Computed values

Y₃FeSb (Pm3̄m, no. 221) by PBEsol (remark: doubtful) → mean nearest-neighbour distance 2.714 Å